DFT results

compound  symmetry  functional  mean atomic volume [Å³ per atom]
LaYSeP  R3m  r2SCAN meta-GGA  25.7